{"formula": "Ag3In4", "sg": "I4/mmm, no. 139", "case": "+1.5% strain applied along the [001] axis", "xc": "r2SCAN", "mean transverse normal strain [%]": -0.709}
{"formula": "Na2Nb3S6", "sg": "R32, no. 155", "case": "+2% strain applied along the [0001] axis", "xc": "PBEsol", "mean transverse normal strain [%]": -0.282}
{"formula": "ScGe2SbTe5", "sg": "P3m1, no. 156", "case": "-0.8% strain applied along the [1-100] axis", "xc": "rev-vdW-DF2", "mean transverse normal strain [%]": 0.208}
{"formula": "PtNiTe2", "sg": "P-3m1, no. 164", "case": "+1.5% strain applied along the [1-100] axis", "xc": "PBE", "mean transverse normal strain [%]": -0.603}
{"formula": "CaSe2", "sg": "I4/mmm, no. 139", "case": "+3% strain applied along the [001] axis", "xc": "PBE+D3(BJ)", "mean transverse normal strain [%]": 0.022}
{"formula": "RuRhAl2", "sg": "P4/mmm, no. 123", "case": "+2% strain applied along the [110] axis", "xc": "PBE", "mean transverse normal strain [%]": -0.478}
{"formula": "In8P7As", "sg": "R3, no. 146", "case": "-2.4% strain applied along the [0001] axis", "xc": "r2SCAN", "mean transverse normal strain [%]": 0.643}
{"formula": "GeSb2Se2Te2", "sg": "R3m, no. 160", "case": "-1% strain applied along the [11-20] axis", "xc": "rev-vdW-DF2", "mean transverse normal strain [%]": 0.350}
{"formula": "LiAg2", "sg": "P-62m, no. 189", "case": "-1.2% strain applied along the [1-100] axis", "xc": "PBE", "mean transverse normal strain [%]": 0.363}
{"formula": "Pb7S4Se3", "sg": "R-3m", "case": "+0.75% uniaxial strain along [0001]", "xc": "PBE", "mean transverse normal strain [%]": -0.247}
{"formula": "Ge7Si", "sg": "P3m1, no. 156", "case": "-0.75% strain applied along the [11-20] axis", "xc": "PBEsol", "mean transverse normal strain [%]": 0.149}
{"formula": "Ba2ZrPbO6", "sg": "P4/mmm", "case": "-1% uniaxial strain along [110]", "xc": "PBEsol", "mean transverse normal strain [%]": 0.270}
{"formula": "4H-SiC", "sg": "P63mc", "case": "+1.6% uniaxial strain along [1-100]", "xc": "PBEsol", "mean transverse normal strain [%]": -0.238}
{"formula": "Sr2RuNbO6", "sg": "P4/mmm, no. 123", "case": "+1% strain applied along the [001] axis", "xc": "PBEsol", "mean transverse normal strain [%]": -0.260}
{"formula": "Ca3Cu2O4Cl2", "sg": "I4/mmm, no. 139", "case": "-1.2% strain applied along the [001] axis", "xc": "r2SCAN", "mean transverse normal strain [%]": 0.123}
{"formula": "YIn2AlO6", "sg": "R3, no. 146", "case": "+0.8% strain applied along the [0001] axis", "xc": "r2SCAN", "mean transverse normal strain [%]": -0.195}
{"formula": "tetragonal ZnV2O4", "case": "+2.4% strain applied along the [110] axis", "xc": "PBE", "mean transverse normal strain [%]": -0.896}
{"formula": "Cu2SSe", "sg": "P3m1, no. 156", "case": "-0.75% strain applied along the [0001] axis", "xc": "PBE", "mean transverse normal strain [%]": 0.131}
{"formula": "In2AlP3", "sg": "P3m1, no. 156", "case": "-0.8% strain applied along the [0001] axis", "xc": "PBE", "mean transverse normal strain [%]": 0.176}
{"formula": "Ti4VCN4", "sg": "R3m, no. 160", "case": "+1% strain applied along the [0001] axis", "xc": "PBE", "mean transverse normal strain [%]": -0.242}
{"formula": "scandium aluminate", "sg": "R3m, no. 160", "case": "-2% strain applied along the [11-20] axis", "xc": "PBEsol", "mean transverse normal strain [%]": 0.647}
{"formula": "α-lithium iodate", "case": "+2% strain applied along the [0001] axis", "xc": "PBEsol", "mean transverse normal strain [%]": -0.175}
{"formula": "Sr2CoMnO5", "sg": "P4/mmm, no. 123", "case": "-1.2% strain applied along the [001] axis", "xc": "PBE", "mean transverse normal strain [%]": 0.266}
{"formula": "BaSrHf2O6", "sg": "P4/mmm, no. 123", "case": "-2.4% strain applied along the [001] axis", "xc": "PBEsol", "mean transverse normal strain [%]": 0.454}